Calculated properties

| formula | case | theory | remark | adsorption energy for molecular (undissociated) adsorption, negative if favourable [eV] |
|---|---|---|---|---|
| bare Ru(0001) | H2 adsorbed on a full inhibitor layer of butanal (bound by butanal → C4H7O* + ½ H2; 3.8 per nm²), 1.57 nm² cell | RPBE//r2SCAN+rVV10 | r2SCAN+rVV10 missed its lab check on layers' densities and losses; includes a rearrangement of the surface; the adsorbed molecule has a nearly broken bond | 0.25 |
| amorphous SiO2 surface with an OH density of 4.1 nm⁻² | (cyclopentadienyl)tris(dimethylamido)hafnium adsorbed on a full inhibitor layer of acetic acid (bound by AcOH + OH* → C2H3O2* + H2O; 3.4 per nm²), less one molecule per cell,, 1.45 nm² cell | ωB97M-V//r2SCAN+rVV10 | not checked against measurements; one patch of a glass that a learned potential made; the slab has a lower form | -1.02 |
| clean TiN (100) facet | bis(tert-butylimido)bis(dimethylamido)molybdenum adsorbed on a full inhibitor layer of butanethiol (bound by BuSH → C4H9S* + ½ H2; 5.6 per nm²), 1.78 nm² cell | optB88-vdW//r2SCAN+rVV10 | not checked against measurements; the reference layer relaxed to a lower form | -0.82 |
| amorphous Al2O3 surface with an OH density of 7.2 nm⁻² | MoO2Cl2 adsorbed on a full inhibitor layer of aniline (bound by aniline + OH* → C6H6N* + H2O; 4.5 per nm²), less one molecule per cell,, 1.11 nm² cell | optB88-vdW//r2SCAN+rVV10 | not checked against measurements; one patch of a glass that a learned potential made; the slab has a lower form | -0.68 |
| hydroxylated m-ZrO2(-111), bridging OH coverage 4.5 nm⁻² | MoO2Cl2 adsorbed on a full inhibitor layer of butylphosphonic acid (bound by BuPO3H2 + OH* → PC4H10O3* + H2O; 4.5 per nm²), less one molecule per cell,, 1.33 nm² cell | optB88-vdW//r2SCAN+rVV10 | not checked against measurements; includes a rearrangement of the surface; the reference layer relaxed to a lower form | -0.75 |
| clean molybdenum (110) surface | tricarbonyl(cycloheptatriene)molybdenum adsorbed on a full inhibitor layer of butanal (bound by butanal → C4H7O* + ½ H2; 5.9 per nm²), less one molecule per cell,, 1.54 nm² cell | optB88-vdW//r2SCAN+rVV10 | not checked against measurements | -0.80 |
| Cu2O(100) with 5.6 bridging OH per nm² (a model of copper's native oxide) | bis(tert-butylimido)bis(dimethylamido)molybdenum adsorbed, 1.43 nm² cell | optB88-vdW//r2SCAN+rVV10 | not checked against measurements | -1.39 |
| clean copper (111) surface | aniline adsorbed, 0.88 nm² cell | RPBE//r2SCAN+rVV10 | not checked against measurements | 0.51 |
| bare C54-TiSi2(001) | Mo(C6H6)2 adsorbed, 1.57 nm² cell | optB88-vdW//r2SCAN+rVV10 | not checked against measurements; a lower, reacted state exists; a structure isn't fully relaxed; the slab has a lower form | -0.96 |
| a-Si3N4 slab terminated by NH2 (4.3 nm⁻²) and NH (4.3 nm⁻²) | bis(ethylbenzene)molybdenum adsorbed on a full inhibitor layer of acetylacetone (enol) (bound by Hacac + NH2* → C5H7O2* + NH3; 3.4 per nm²), 1.16 nm² cell | HSE06-D3(BJ)//r2SCAN+rVV10 | not checked against measurements; one patch of a glass that a learned potential made; the slab has a lower form | -0.83 |
| clean tungsten (110) surface | MoCl5 adsorbed on a full inhibitor layer of tris(dimethylamino)(methyl)silane (bound by SiMe(NMe2)3 → SiC5H15N2* + C2H6N*; 1.3 per nm²), 1.48 nm² cell | optB88-vdW//r2SCAN+rVV10 | not checked against measurements; the inhibitors move aside, over an unknown barrier | -2.80 |
| amorphous MoO3, OH coverage 4.1 nm⁻² (native MoOx model) | ethanol adsorbed, 1.46 nm² cell | ωB97M-V//r2SCAN+rVV10 | not checked against measurements; one patch of a glass that a learned potential made | -1.02 |
| amorphous HfO2 surface with an OH density of 6.7 nm⁻² | dimethylbis(methylcyclopentadienyl)hafnium adsorbed on a full inhibitor layer of acetic acid (bound by AcOH + OH* → C2H3O2* + H2O; 6.7 per nm²), less one molecule per cell,, 1.19 nm² cell | HSE06-D3(BJ)//r2SCAN+rVV10 | not checked against measurements; one patch of a glass that a learned potential made | -0.83 |
| amorphous WO3 with 4.1 OH per nm² (a model of tungsten's native oxide) | tetrakis(dimethylamido)hafnium adsorbed on a full inhibitor layer of trimethoxy(propyl)silane (bound by Si(nPr)(OMe)3 + H* → SiC5H13O2* + CH4O; 2.0 per nm²), 1.46 nm² cell | optB88-vdW//r2SCAN+rVV10 | not checked against measurements; its electronic state is in doubt; may be too low, as electrons probably enter the slab's coarsely sampled conduction band; one patch of a glass that a learned potential made; the adsorbed precursor has a lower state, perhaps behind a barrier | -0.81 |